Calculated properties

When an inhibitor layer of acetylacetone (enol) (bound by Hacac → C5H7O2* + ½ H2) on clean tungsten (110) surface (1.48 nm² supercell) is calculated with optB88-vdW//r²SCAN+rVV10 (remark: r2SCAN+rVV10 missed its lab check on layers' densities and losses; this form may be reached only by further steps), the saturation coverage (until sites run out or further molecules gain over 2.0 eV less than the first) is 2.7 molecules per nm².
We ran RPBE//r²SCAN+rVV10 on an inhibitor layer of pentanenitrile (bound by BuCN → C5H8N* + ½ H2) on bare Ru(0001) (1.57 nm² cell) (remark: r2SCAN+rVV10 missed its lab check on layers' densities and losses) and found that its saturation coverage (until sites run out or further molecules gain over 1.4 eV less than the first) is 2.5 molecules per nm².